Task: estimate the r²SCAN result for Hf5ZrGa3O3 in #8.
Answer: mean distance from Hf to its 3 nearest neighbours 2.308 Å and mean distance from Zr to its 3 nearest neighbours 2.344 Å